At the r²SCAN level, hexagonal Hf1 Ni9 Sc2 in P6<sub>3</sub>/mmc shows a Sc 3d electron count per atom (filled states) of 2.0, a normalized first moment of the occupied Sc 3d projected density of states about E<sub>F</sub> of -2.40 eV, a Hf 5d electron count per atom (filled states) of 3.0, a normalized first moment of the occupied Hf 5d projected density of states about E<sub>F</sub> of -2.82 eV, a Ni 3d electron count per atom (filled states) of 8.8 and a normalized first moment of the occupied Ni 3d projected density of states about E<sub>F</sub> of -2.11 eV.